Simulation summary

With GLLB-SC, we obtain for Sc2Ge2Te5 [P-3m1] a computed bandgap of 1.16 eV.
With DFT-HSE06, we obtain for Br3Cl3Cs2Cu2 [No. 42] a computed bandgap of 0.26 eV.